Simulation summary

DFT-LDA predicts that the (10-10) surface of NiAs-type MgTe (P63/mmc) (14.5 Å film) has a surface energy of 0.60 J/m2.
hybrid DFT (HSE06) gives a substitutional N impurity at the Se site (next to 3 W) in WMoSe4 (P-6m2, No. 187) (1 in 16) (remark: doubtful) a net spin moment of the cell of 0.500 μB and a largest spin moment on one atom of 0.130 μB.
DFT (PBEsol) gives the (11-20) facet of Pb5S2Se2Te (R-3m, No. 166) (6.5 Å film) a work function of 4.31 eV.
DFT-LDA predicts that the neutral Ge vacancy (next to 5 Ge and 5 Ta) in Ta3Ge5Si (C2, No. 5) (27-atom cell, from the pure elements) (remark: doubtful: it includes the strain energy of another functional's geometry) has a formation energy of 1.83 eV.
DFT (PBEsol) predicts that a neutral H interstitial in SnSi7C8 (Pm) (32-atom cell) has a calculated widest gap near the Fermi level of 1.747 eV and a calculated gap between filled and empty levels of 0.000 eV.
MACE-MPA-0 (machine-learned potential) predicts that the (100) surface of Li2AuNiO4 (I-4m2) (8.6 Å film) has a surface energy of 0.35 J/m2.
DFT (PBEsol) gives the (100) facet of SnSi2CGe2 (Imm2, No. 44) (5.6 Å film) a work function of 4.80 eV.
DFT-LDA gives manganese orthotitanate spinel (Fd-3m, No. 227) (remark: not the ground state) a magnetic moment of 1.43 μB/atom. Experiment gives Mn2TiO4 (Fd-3m) a saturation moment per atom of 0.071 μB (spinel, 4.2 K, saturation).
LDA (VWN) predicts that BiSbTe3 (P2/m, No. 10) (remark: doubtful: it includes the strain energy of another functional's geometry) has an energy of mixing from Bi2Te3 and Sb2Te3 in the R-3m structure of 1.687 meV/atom.
LAK gives SnPbSeTe (P4/nmm, No. 129) (remark: doubtful: it includes the strain energy of another functional's geometry) a formation energy of -0.40 eV/atom.
PET-OMat-S (machine-learned potential) gives ZnCd3Te4 (P-43m, No. 215) a volume of 34.5 Å³/atom.
DFT (PBE) predicts that a substitutional Bi impurity at the Sb site in marcasite-type ruthenium diantimonide (Pnnm, No. 58) (1 in 16) (remark: doubtful: it includes the strain energy of another functional's geometry) has a substitution energy of 0.56 eV.
MACE-MPA-0 (machine-learned potential) predicts that MnFePdSi (F-43m, No. 216) has a longitudinal speed of sound in a polycrystal of 5.241 km/s, a transverse speed of sound in a polycrystal of 2.466 km/s and an elastic Debye temperature of 354.4 K.
DFT-LDA gives a two-dimensional crystal of antimony tritelluride (R-3m, No. 166) (2 layers) an ionization potential of 4.89 eV.
rSCAN predicts that a two-dimensional crystal of 2H-tungsten telluride (P63/mmc, No. 194) (3 layers) has an ionization potential of 4.81 eV.
DFT-LDA gives a neutral interstitial H atom in SnSi5C6 (P3m1, No. 156) (36-atom cell, from the pure elements) (remark: doubtful: it includes the strain energy of another functional's geometry) a formation energy of 2.02 eV.